{"formula": "m-hafnium oxide", "case": "N(i)–N(i), charge +1, spin 1/2, about C1 symmetry, nucleus: O with 3 Hf at 2.04 to 2.12 Å, 2.53 Å from the atom with the most spin", "xc": "DFT-HSE06", "remark": "this charge is never the stable one; the sign means little, as η is near 1", "eQV_zz/h at the ¹⁷O nucleus [MHz]": -0.95, "EFG asymmetry parameter η": 0.90}
{"formula": "quartz (silica)", "sg": "P3221, No. 154", "case": "B(i), charge +2, spin 1/2, about C1 symmetry, nucleus: O with 1 B at 1.54 Å and 2 Si at 1.71 to 1.76 Å, 1.54 Å from the atom with the most spin", "xc": "r2SCAN on HSE06 geometries", "remark": "this charge is never the stable one", "eQV_zz/h at the ¹⁷O nucleus [MHz]": 6.22, "N↑ − N↓ in the atom's Voronoi cell [electrons]": 0.038}